Crystal, Case, Theory, Remark, Result
amorphous Nb2O5, "reaction Nb-O + H2S → Nb-SH + H-O of one molecule with one Nb-O bond, at one 1.86 Å bond picked as typical, with the attacked Nb bonded to 6 O, and the leaving O to 2 Nb at an angle of 145° to the bond", r2SCAN on r2SCAN+rVV10 geometries, the same calculation in r2SCAN+rVV10 missed its lab check on reaction energies; a learned potential made the glass; other bonds change too; the search is unsure in glasses with a metal; the molecule splits at another bond first, product-state energy with the free molecule plus empty glass as the zero of energy (negative = more stable) 0.94 eV
H2O2* → 2 OH* step on the Mo(110) surface at an EtCp precoverage of 2.3 per nm², A = 1.75 nm², rev-vdW-DF2, not checked against measurements; an adsorbed state may be short-lived, reaction energy with each species adsorbed separately -5.28 eV
OH-terminated α-cristobalite SiO2(101) (4.9 single silanols/nm²), "etch step (*O)2(*S)SiF + HF(g) + NH3(g) → (*O)(*S)SiF2 + *OH + NH3(g) (HF breaking the Si-O back bond, with NH3 as the proton's relay; S in place of one of the site's O neighbours), cell area 1.63 nm²", ωB97M-V//r2SCAN+rVV10 with a CCSD(T) cluster correction, not checked against measurements; the product is barely a minimum, "energy of the adsorbed products relative to the separated reactants, before desorption -0.36 eV"
F-terminated α-Al2O3(0001) (10.2 F/nm²), "ligand transfer F* + Al(CH3)3 → CH3* + AlF(CH3)2, which hands CH3 to a top Al atom (originally bonded to 2 O and 2 F; already with 1 CH3 in place of as many F), cell area 1.37 nm²", HSE06-D3(BJ)//r2SCAN+rVV10, not checked against measurements; the ligand ends on another atom; the starting surface has a lower form, energy of the separated products relative to the separated reactants -0.43 eV
CH2CH2I* → CH2CHI* + H* on Pt(111), -, r2SCAN+rVV10//rev-vdW-DF2, not checked against measurements, reaction energy with each species adsorbed separately -0.34 eV
reaction HI* → H* + I* on Ir(111) precovered with 1.9 hfac per nm², "1.61 nm² cell, hfac: hexafluoroacetylacetonate", optB88-vdW//rev-vdW-DF2, not checked against measurements, reaction energy with each species adsorbed separately -1.50 eV
Langmuir–Hinshelwood step Al(CH3)3* + NiCl2* → Al(CH3)3Cl* + NiCl* on Ni(111), -, rev-vdW-DF2, this method puts whole depositions too far uphill; a bond is so stretched that an adsorbate may be little more than its pieces, reaction energy with each species adsorbed separately 0.23 eV
Ga2O3 (amorphous), "reaction Ga-O + H2 → Ga-H + H-O of one molecule with one Ga-O bond, lowest value found among bonds of this type", PBE0-D3(BJ) on r2SCAN+rVV10 geometries, the same calculation in r2SCAN+rVV10 missed its lab check on reaction energies; a learned potential made the glass; the search is unsure in glasses with a metal; reducing the cations instead may be far more favourable; the attacked bond doesn't fully break, product-state energy with the free molecule plus empty glass as the zero of energy (negative = more stable) -0.69 eV
the reaction SiH2I2* → SiH2I* + I* on Co/Si-terminated CoSi(100) precovered with 13.7 Si per nm², 1.17 nm² cell, RPBE//rev-vdW-DF2, not checked against measurements, reaction energy with each species adsorbed separately -1.54 eV
reaction Cu(cyclo[CCHCHCHCH])(P(CH3)3)* → Cu(P(CH3)3)* + cyclo[CCHCHCHCH]* on Al/Cu-terminated θ-CuAl2(101), -, rev-vdW-DF2, this method puts whole depositions too far uphill, reaction energy with each species adsorbed separately -0.52 eV
reaction Al(CH3CH(CH2)CH3)(dmap)* → Al(CH3CH(CH2)CH3)* + dmap* on Al-terminated NiAl(100), dmap: 1-dimethylamino-2-propoxide, r2SCAN+rVV10//rev-vdW-DF2, this method puts whole depositions too far uphill, reaction energy with each species adsorbed separately -0.27 eV
CNH* decomposition to NH* + C* on Si-terminated HfSi (210) (axes ordered b < c < a), -, r2SCAN+rVV10//rev-vdW-DF2, not checked against measurements; the surface itself rearranges, reaction energy with each species adsorbed separately -0.64 eV
GeS2 (amorphous), "reaction Ge-S + NH3 → Ge-NH2 + H-S of one molecule with one Ge-S bond, lowest value found among bonds of this type", PBE0-D3(BJ) on r2SCAN+rVV10 geometries, the same calculation in r2SCAN+rVV10 missed its lab check on reaction energies; a learned potential made the glass; includes a settling of the glass itself, product-state energy with the free molecule plus empty glass as the zero of energy (negative = more stable) -0.98 eV
HI* → H* + I* on F-precovered Ru(0001) (11.8 F/nm²), A = 1.02 nm², rev-vdW-DF2, not checked against measurements, reaction energy with each species adsorbed separately -0.91 eV
rebonded SB-stepped Si(001)-2×1 surface (otherwise bare), "reaction Br* + H* → HBr(g) (recombinative desorption) at the two atoms of the upper terrace's last dimer (Ge-Br and Ge-H), surface supercell of 4.73 nm²", HSE06-D3(BJ)//r2SCAN+rVV10, "not checked against measurements; a structure isn't fully relaxed; the steps were kept buckled, though a level form with spins is lower in some methods", reaction energy ΔEr to the isolated products 2.10 eV
"elementary step Al(CH3)I2* → Al(CH3)I* + I* on the Al/Cu-terminated η2-CuAl(001) surface, with cell axes ordered b < c < a", -, r2SCAN+rVV10//rev-vdW-DF2, this method puts whole depositions too far uphill, reaction energy with each species adsorbed separately 0.25 eV
scission of surface-bound RhO(CH2CHCH2) into surface-bound RhO and CH2CHCH2 on Rh(100), -, RPBE//rev-vdW-DF2, this method puts whole depositions too far uphill, reaction energy with each species adsorbed separately -0.08 eV
the reaction CH3O* → CH3* + O* on Mo/Si-terminated tetragonal MoSi2(110), -, r2SCAN+rVV10//rev-vdW-DF2, not checked against measurements, reaction energy with each species adsorbed separately -0.89 eV
dissociation of adsorbed N(CH3)2 into CH3NCH2* and H* on Al-terminated ZrAl3(110) (D0₂₃ structure), -, optB88-vdW//rev-vdW-DF2, not checked against measurements, reaction energy with each species adsorbed separately 0.95 eV
otherwise H-terminated (111) face of diamond, "reaction PH2* → PH* + H* (decomposition of an adsorbed fragment; the group's H moves to a surface C atom that is two bonds from its site) at two neighbouring top atoms (C-PH2 and bare C), simulation cell of area 0.88 nm²", RPBE//r2SCAN+rVV10, not checked against measurements, ΔE_rxn -0.75 eV
bond-scission step SiIOCH(CH2N(CH3)2)(CH3)* -> SiOCH(CH2N(CH3)2)(CH3)* + I* on Ni/Si-terminated NiSi(010) in the b < a < c axis setting, -, RPBE//rev-vdW-DF2, not checked against measurements, reaction energy with each species adsorbed separately -0.34 eV
H-covered Ge(001)-2×1, "reaction GeH4(g) + H* → GeH3* + H2(g) (exchange with a surface group; the molecule's Ge atom gives one of its own H atoms to the leaving group, and takes the surface's) at a surface Sn atom next to Ge, 2.56 nm² cell", RPBE//r2SCAN+rVV10, not checked against measurements; the path's product lies well above the lowest, "reaction energy with both reactants and products at infinite separation 0.62 eV; E(adsorbed products) − E(separated reactants), before desorption 0.72 eV; desorption energy of the gaseous product -0.10 eV"
the reaction (Cp)* → CHCHCHCHCH* on Co/Si-terminated CoSi2(110), -, RPBE//rev-vdW-DF2, not checked against measurements, reaction energy with each species adsorbed separately -0.03 eV
"otherwise clean Si(001)-2×1, with one C atom in the nearest like top site that isn't bonded to the site", "reaction SiH3* → SiH2* + H* (decomposition of an adsorbed fragment; the group's H moves to a surface Si atom that is three or more bonds from its site) at the two atoms of one dimer (Si-SiH3 and Si-H), 2.36 nm² cell", rev-vdW-DF2//r2SCAN+rVV10, not checked against measurements; a bare dimer is flat rather than buckled in some state, "energy of reaction 0.75 eV; reaction energy to the product, at the best site found -0.70 eV"